{"formula": "TiHf2O6", "sg": "#14", "case": "ion: Cu, by: interstitial, directions: 3", "xc": "a search for hops corrected in HSE06 (with a learned potential, which alone relaxed some or all structures)", "remark": "here with no correction for the supercell's size", "3D migration barrier of interstitial Cu (HSE06) [eV]": 2.23}